{"formula": "Th2Zn2In intermetallic", "sg": "Cmmm", "xc": "r²SCAN", "V/N [Å^3/atom]": 24.3}
{"formula": "Tl2HfSe3", "sg": "P21/m", "xc": "DD-r2SCANH with spin-orbit coupling", "calculated bandgap energy [eV]": 1.05}